Simulation summary

When a (100) slab of FrAgF5 [C2/m, monoclinic] (13.3 Å slab) is calculated with DFT (PBEsol), the electronic DOS in a window of about ±0.2 eV centered on the Fermi energy is 0.080 states/eV per atom.

When Ti2Ru3Ga [P4/mmm] is calculated with vdW-DF-C09, the electronic DOS in a window of about ±0.2 eV centered on the Fermi energy is 0.401 states/eV per atom.

We ran DFT (PBEsol) on β-MoGe2 [I4/mmm] and found that its electronic DOS in a window of about ±0.2 eV centered on the Fermi energy is 0.234 states/eV per atom and its Fermi velocity averaged over the Fermi surface is 3.989 10⁵ m/s.

We ran optB88-vdW on a (010) slab of Ti3Se4 [C2/m, monoclinic] (3.5 Å slab) and found that its electronic DOS in a window of about ±0.2 eV centered on the Fermi energy is 0.985 states/eV per atom.